First-principles data

Calculations on MoVS₄ (P3̄m1) with PBE+D3(BJ) yield a N(E) within ~0.4 eV of EF of 0.275 states/eV per atom, a spin polarisation of the electronic states near the Fermi level of -18.01 % and a maximum local spin moment of 0.716 μB.
With GGA-PBEsol, we obtain for the (010) surface of Ti2SiGe (P-6m2) (7.0 Å film) a surface energy per unit area of 1.72 J m-2.
With MACE-MPA-0 (machine-learned potential), we obtain for a neutral molybdenum monovacancy in ordered W₀.₅Mo₀.₅Se₂ (P6̄m2) (relative to the pure elements, supercell of 24 atoms) (remark: doubtful: it includes the strain energy of another functional's geometry) a formation energy of 3.89 eV.
Calculations on neutral zinc on the nickel site in β1-NiZn (P4/mmm) (32-atom supercell) with GGA-PBEsol yield an average outward movement of the atoms coordinating the defect site of 0.026 Å and a maximum host-atom displacement of 0.059 Å.